HSE06 gives substitutional B on the S site in freestanding 1T-HfS2 monolayer (remark: such sites, shapes and spins missed their lab check) a distance from B to the nearest S atom, charge state q = -1 of 1.97 Å, an atomic charge of B by Bader partitioning, total charge -1 of -0.86 e, a N_↑ − N_↓ (q = -2) of 1 μ_B, a distance from B to the nearest Hf atom, charge state q = -2 of 2.21 Å and an atomic charge of B by Bader partitioning, total charge -2 of -1.34 e.